Calculated properties

[PBE0-D3(BJ)//ωB97X-D3(BJ)] gas-phase dissociation ZrCl4(NCMe) → ZrCl4 + MeCN, NCMe: acetonitrile (remark: not checked against measurements): BDE at 0 K = 0.71 eV
[r²SCAN] amorphous InGaZnO4 of low density (4.75 g/cm³), Ga atom (bonded to 4 O; 3.29 Å from the defect) at interstitial H (charge -1; as H on metal; nearest metals Ga at 1.6 Å, Zn at 2.4 Å, Ga at 3.3 Å, Zn at 3.4 Å and Zn at 3.5 Å) (remark: not checked against measurements; a learned potential made the glass; usually not the lowest form at this charge; without the cell's charged background, about 0.2 eV higher per unit of positive charge; with the core hole its sign may differ): initial-state gallium 1s core-electron binding energy minus its mean value in the film without defects = -0.18 eV, change in the atom's initial-state Ga 1s binding energy on introducing the defect = -0.16 eV